Task: estimate the r²SCAN result for the (102) TaNb2O6 surface (space group P4_2/mnm).
Answer: surface energy σ 1.19 J m-2

Task: estimate the r²SCAN result for the (111) Sc2TcAl surface (space group Fm-3m).
Answer: surface energy σ 1.77 J m-2

Q: What does r2SCAN+U give for the (11-20) surface of SrMgMo3O8 (space group P63mc)?
A: The surface energy σ is 1.03 J m-2.

Q: What does r2SCAN+rVV10 give for the (101) alpha-AgSbS2 surface (space group C2/c)?
A: The surface energy σ is 0.40 J m-2.

Task: estimate the r2SCAN+rVV10 result for the (11-21) Cu2ZnGaSi2P3S3 surface (space group P3_1) (remark: may be polar).
Answer: surface energy σ 1.03 J m-2

Task: estimate the r²SCAN result for the (110) surface of YNbB4 (space group Pbam).
Answer: surface energy σ 2.55 J m-2

Task: estimate the r²SCAN result for the (010) Mg7CrSn4N12 surface (space group Pmn2_1) (spin-restricted).
Answer: surface energy σ 1.19 J m-2

Q: What does r²SCAN give for the (0001) Li2Cu5S5 surface (space group R3m)?
A: The surface energy σ is 0.34 J m-2.

Q: What does r²SCAN give for the (111) surface of Lu3InO6 (space group Ia-3)?
A: The surface energy σ is 1.10 J m-2.

Q: What does r2SCAN+rVV10 give for the (101) SOF2 surface (space group P2_1/c)?
A: The surface energy σ is 0.13 J m-2.

Task: estimate the r2SCAN+rVV10 result for the (001) ordered Ge0.75Si0.25S2 surface (space group P-4).
Answer: surface energy σ 0.67 J m-2

Q: What does r²SCAN give for the (001) Mo8B3 surface (space group P4)?
A: The surface energy σ is 2.77 J m-2.

Task: estimate the r²SCAN result for the (0001) Rh6Sn5Bi surface (space group P-6).
Answer: surface energy σ 0.98 J m-2

Q: What does r2SCAN+rVV10 give for the (11-1) K3LiCuSiAs3 surface (space group P2_1/m)?
A: The surface energy σ is 0.52 J m-2.

Task: estimate the r2SCAN+rVV10 result for the (10-12) WMoSe2S2 surface (space group P-6m2) (remark: may be polar).
Answer: surface energy σ 1.30 J m-2

Task: estimate the r²SCAN result for the (010) Cu3AlGeS5 surface (space group P1).
Answer: surface energy σ 0.53 J m-2

Task: estimate the r²SCAN result for the (101) ScPtAl surface (space group Pnma).
Answer: surface energy σ 1.55 J m-2

Q: What does r²SCAN give for the (012) CaLaAgSe2S surface (space group Pnma)?
A: The surface energy σ is 0.66 J m-2.

Task: estimate the LDA result for the (041) surface of YGe3 (space group Cmcm).
Answer: surface energy σ 1.09 J m-2

Q: What does r²SCAN give for the (001) LiCuAl4 surface (space group P4/mmm)?
A: The surface energy σ is 0.89 J m-2.

Task: estimate the r²SCAN result for the (111) Cu12ZnAl2GeS16 surface (space group I-42m).
Answer: surface energy σ 0.61 J m-2

Task: estimate the r²SCAN result for the (10-10) CaAl3 surface (space group P6_3/mmc).
Answer: surface energy σ 0.88 J m-2

Task: estimate the r²SCAN result for the (11-21) Sr2IrO4 surface (space group P-62m) (remark: may be polar).
Answer: surface energy σ 1.04 J m-2

Task: estimate the r²SCAN result for the (110) Mg2CdAs2 surface (space group I4_1/acd).
Answer: surface energy σ 0.61 J m-2